First-principles data

La2Ce2H9 in I4/mmm by r²SCAN → lanthanum 5d density of states at the Fermi energy per eV per lanthanum atom 0.53, lanthanum 4f density of states at the Fermi energy per eV per lanthanum atom 0.055, cerium 5d density of states at the Fermi energy per eV per cerium atom 0.52, cerium 4f density of states at the Fermi energy per eV per cerium atom 0.21, hydrogen 1s density of states at the Fermi energy per eV per hydrogen atom 0.005
YHg in Pm-3m by r²SCAN → L* value 76, colour parameter a* 1, yellowness (b*) -3, chroma (C*ab) 4
La3Pd in Pnma by r²SCAN → EFG tensor eigenvalue Vzz for Pd 10.5 ×10²¹ V/m², asymmetry parameter η of the Pd EFG tensor 0.00, absolute value of eQV_zz/h at the palladium nucleus 168 MHz, highest Pd NQR frequency 50.4 MHz
NH4FeBr3 in P1 by r²SCAN+U+rVV10 → K/G 2.71, P-wave velocity VP 2.78 km/s, transverse wave speed cT 1.38 km/s, average elastic wave velocity vm 1.55 km/s, ΘD 182 K, minimal lattice thermal conductivity (k_min) 0.48 W/(m K)
NbOI2Cl in C2 by r²SCAN+rVV10 → electron DOS mass mde 8.5 m_0, NC (300 K) 6.2e+20 cm⁻³, spacing of the two lowest CBs 0.05 eV, hole effective mass 2.5 m_0, hole DOS mass mdh 3.7 m_0, 300 K effective density of valence-band states NV 1.8e+20 cm⁻³
Tl2NiRh3F12 in R-3m by r²SCAN+U → calculated Eg (with SOC) 0.00 eV
Dy2ReB6 in Pbam by r²SCAN → plasma energy 2.32 eV, root-mean-square Fermi velocity 3.52 ×10⁵ m/s, figure of merit ρ0λ 35.0 ×10⁻¹⁶ Ω m², ħω_p,min 1.27 eV, largest principal plasma frequency 3.31 eV, ρλ product along the best axis 17.6 ×10⁻¹⁶ Ω m²
SrPb2P2 in R-3m by r²SCAN+rVV10 shifted to the HSE06 gap → refractive index for 589 nm light polarised normal to the c axis 4.40, index of refraction for c-polarized light (589 nm) 3.60
ordered Hf1.5Zr1.5In in Pmmm by r²SCAN → product of resistivity and electron mean free path along the least favourable axis 17.4 ×10⁻¹⁶ Ω m²
MgFeAlCr3O8 in P1 by r²SCAN+U → conduction-band effective mass 2.10 m_0
V4WRu in Cmmm by r²SCAN → mean atoms-in-molecules (AIM) basin volume for V 11.1 Å^3, mean atoms-in-molecules (AIM) basin volume for W 18.5 Å^3, mean atoms-in-molecules (AIM) basin volume for Ru 18.7 Å^3
CsCl-type CaO by HSE → calculated Eg 4.48 eV [lab value: CaO (Fm-3m): band gap 6.9 eV (direct, optical)]
ordered CsBa0.5Sr0.5F3 in P21/c by r²SCAN → energy above the hull (EAH) 39 meV/atom, cohesive energy per atom 4.68 eV/atom, crystallographic density Dx 4.36 g/cc
Mg3RhIn4 in I4/mmm by r²SCAN → L* value 86, colour parameter a* 0.00, yellowness (b*) 2, chroma (C*ab) 2
CaAcPTe in R3m by r²SCAN+rVV10 → energy above the hull (EAH) 49 meV/atom, cohesive energy per atom 4.81 eV/atom, crystallographic density Dx 5.59 g/cc, E_form (SOC) -1.783 eV/atom
SrIr3P2 in C2/m, 193Ir Mössbauer spectrum by r²SCAN → ⟨δ⟩ relative to Ir metal -0.72 mm/s